First-principles data

Compound, Symmetry, Functional, Directionally averaged resistivity–mean free path product [10⁻¹⁶ Ω m²], Product of resistivity and electron mean free path in the ab plane [10⁻¹⁶ Ω m²], c-axis resistivity–mean free path product [10⁻¹⁶ Ω m²], Poisson's ratio νH in the Hill approximation, Longitudinal wave speed cL in a polycrystal [km s⁻¹], "Speed of sound (shear waves, polycrystal) [km s⁻¹]"
WMoC, No. 156, r2SCAN, 7.887, 8.946, 6.378, 0.277, 6.375, 3.542